Task: estimate the B2GP-PLYP-D3(BJ)//ωB97X-D3(BJ) result for the gas-phase dissociative electron attachment e⁻ + Me2SO2 → CH3SO2 + CH3⁻ (parent molecule: dimethyl sulfone) (remark: not checked against measurements).
Answer: 0 K thermochemical threshold energy 2.95 eV

Q: What does ωB97M-V//ωB97X-D3(BJ) give for dissociative ionization of gas-phase FeF2(CO)2 by electron impact to give FeF(CO)2⁺ + F + 2e⁻ (remark: not checked against measurements)?
A: The 0 K thermochemical threshold energy is 12.17 eV.

Task: estimate the ωB97M-V//ωB97X-D3(BJ) result for the ZrCl(OH)2⁻ + Cl dissociation channel of electron attachment to an isolated ZrCl2(OH)2 molecule (remark: not checked against measurements).
Answer: 0 K thermochemical threshold energy 4.45 eV

Q: What does r2SCAN-D4//ωB97X-D3(BJ) give for the gas-phase ion-pair formation e⁻ + ReOF4 → ReOF3⁺ + F⁻ + e⁻ (remark: not checked against measurements)?
A: The 0 K thermochemical threshold energy is 11.12 eV.

Task: estimate the ωB97M-V//ωB97X-D3(BJ) result for the gas-phase EI fragmentation pathway CCl2Br2 + e⁻ → CCl2Br + Br⁺ + 2e⁻.
Answer: 0 K thermochemical threshold energy 13.91 eV

Task: estimate the B2GP-PLYP-D3(BJ)//ωB97X-D3(BJ) result for the gas-phase dissociative electron attachment e⁻ + Ta(OH)2 → Ta(OH)⁻ + OH (remark: not checked against measurements; a ground state's spin is unsure; spin-contaminated).
Answer: 0 K thermochemical threshold energy 5.51 eV

Q: What does r2SCAN-D4//ωB97X-D3(BJ) give for the gas-phase dissociative ionization e⁻ + GaMe2(dmp) → GaMe2⁺ + dmp + 2 e⁻ (dmp: 3-dimethylaminopropyl) (remark: not checked against measurements)?
A: The 0 K thermochemical threshold energy is 9.58 eV.

Task: estimate the PBE0-D3(BJ)//ωB97X-D3(BJ) result for gas-phase negative ion formation via e⁻ + CrO2Cl2 → CrOCl2 + O⁻ (remark: not checked against measurements; the double hybrid and the other functionals disagree).
Answer: 0 K thermochemical threshold energy 2.17 eV

Q: What does PBE0-D3(BJ)//ωB97X-D3(BJ) give for the gas-phase ion-pair formation e⁻ + RuOCl → RuCl⁺ + O⁻ + e⁻ (remark: not checked against measurements; a ground state's spin is unsure)?
A: The 0 K thermochemical threshold energy is 11.37 eV.

Q: What does ωB97M-V//ωB97X-D3(BJ) give for the gas-phase ion-pair formation e⁻ + GeHMe2Cl → GeMe2Cl⁺ + H⁻ + e⁻ (remark: not checked against measurements)?
A: The 0 K thermochemical threshold energy is 9.64 eV.

Q: What does r2SCAN-D4//ωB97X-D3(BJ) give for the electron-impact cleavage of gaseous [AlH3]2 into the monomer cation AlH3⁺, a neutral AlH3 monomer and 2 outgoing electrons (remark: not checked against measurements)?
A: The 0 K thermochemical threshold energy is 11.75 eV.

Q: What does PBE0-D3(BJ)//ωB97X-D3(BJ) give for the electron-induced heterolytic cleavage GeHFCl2 → GeHFCl⁺ + Cl⁻ in the gas phase (remark: not checked against measurements)?
A: The 0 K thermochemical threshold energy is 9.02 eV.

Q: What does r2SCAN-D4//ωB97X-D3(BJ) give for the gas-phase dissociative electron attachment e⁻ + MnH(CO)3 → MnH(CO)2⁻ + CO (remark: not checked against measurements; a ground state's spin is unsure)?
A: The 0 K thermochemical threshold energy is -0.12 eV.

Task: estimate the CCSD(T)//ωB97X-D3(BJ) result for the gas-phase dissociative electron attachment e⁻ + MgH(vinyl) → Mg(vinyl) + H⁻ (remark: not checked against measurements).
Answer: 0 K thermochemical threshold energy 2.27 eV

Q: What does r2SCAN-D4//ωB97X-D3(BJ) give for gas-phase negative ion formation via e⁻ + TiF(OH)3 → Ti(OH)3 + F⁻ (remark: not checked against measurements)?
A: The 0 K thermochemical threshold energy is 2.77 eV.

Q: What does ωB97M-V//ωB97X-D3(BJ) give for dissociative electron attachment to gas-phase TaCl5(AsH3) producing TaCl5⁻ and AsH3 (remark: not checked against measurements; far from the other functionals)?
A: The 0 K thermochemical threshold energy is -2.27 eV.

Q: What does B2GP-PLYP-D3(BJ)//ωB97X-D3(BJ) give for the gas-phase dissociative ionization e⁻ + CF2=CH → CF2⁺ + CH + 2 e⁻ (parent molecule: 2,2-difluorovinyl radical) (remark: not checked against measurements)?
A: The 0 K thermochemical threshold energy is 16.18 eV.

Q: What does r2SCAN-D4//ωB97X-D3(BJ) give for the gas-phase dissociative electron attachment e⁻ + InH(OtBu) → In(OtBu)⁻ + H (remark: not checked against measurements)?
A: The 0 K thermochemical threshold energy is 0.73 eV.

Q: What does ωB97M-V//ωB97X-D3(BJ) give for the AlCl2(C2H4)⁻ + Cl dissociation channel of electron attachment to an isolated AlCl3(C2H4) molecule (remark: not checked against measurements)?
A: The 0 K thermochemical threshold energy is 2.34 eV.

Task: estimate the CCSD(T)//ωB97X-D3(BJ) result for the gas-phase ion-pair formation e⁻ + GeMe2F2 → GeMeF2⁻ + CH3⁺ + e⁻ (remark: not checked against measurements).
Answer: 0 K thermochemical threshold energy 10.87 eV

Task: estimate the CCSD(T)//ωB97X-D3(BJ) result for the gas-phase dissociative ionization e⁻ + TeH(NHMe) → TeH⁺ + NHMe + 2 e⁻ (remark: not checked against measurements).
Answer: 0 K thermochemical threshold energy 10.90 eV

Q: What does B2GP-PLYP-D3(BJ)//ωB97X-D3(BJ) give for the gas-phase dissociative ionization e⁻ + Sn(OtBu)2 → Sn(OtBu)⁺ + OtBu + 2 e⁻ (remark: not checked against measurements)?
A: The 0 K thermochemical threshold energy is 9.82 eV.

Task: estimate the PBE0-D3(BJ)//ωB97X-D3(BJ) result for the gas-phase ion-pair formation e⁻ + HNEtMe → CH3NHCHCH3⁺ + H⁻ + e⁻ (parent molecule: ethylmethylamine) (remark: not checked against measurements).
Answer: 0 K thermochemical threshold energy 8.46 eV

Q: What does r2SCAN-D4//ωB97X-D3(BJ) give for dissociative electron attachment to gas-phase Ca(OH)2 producing Ca(OH)⁻ and OH (remark: not checked against measurements)?
A: The 0 K thermochemical threshold energy is 3.87 eV.